DFT results

V3C (space group Pnma) / HISS / N(E) within ~0.4 eV of EF: 0.458 states/eV per atom
BaLa2Mn2O7 (space group Cmcm) / PBE+U / largest local spin magnetic moment μ_spin: 3.990 μ_B